First-principles data

the reaction CHNH* → CH* + NH* on W(110)
functional: r²SCAN+rVV10//rev-vdW-DF2
remark: the same calculation in rev-vdW-DF2 missed its lab check
E<sub>a</sub> from the adsorbed reactant: 0.57 eV

dissociation of adsorbed CH<sub>2</sub>C(CH<sub>2</sub>)C(CH)CH into adsorbed CH<sub>2</sub>C(CH<sub>2</sub>)CCH and adsorbed CH on the Ru/Si-terminated (110) surface of CsCl-type RuSi
functional: RPBE//rev-vdW-DF2
remark: the surface itself rearranges
E<sub>a</sub> from the adsorbed reactant: 1.11 eV